First-principles data

According to SOGGA, Ge replacing As (next to 1 Al and 3 Ga) in Ga$_{2}$Al$_{2}$N$_{3}$As (#1) (1 of 4 replaced) has a DOS within ~0.4 eV of E$_{F}$ of 0.050 states/eV per atom.
At the DFT-r2SCAN level, a neutral Se antisite on the Sn site in Sc$_{4}$SnC$_{2}$Se (#187) (32-site supercell) shows an average outward movement of the atoms coordinating the defect site of -0.026 Å and a maximum displacement of a host atom from its unrelaxed position of 0.191 Å.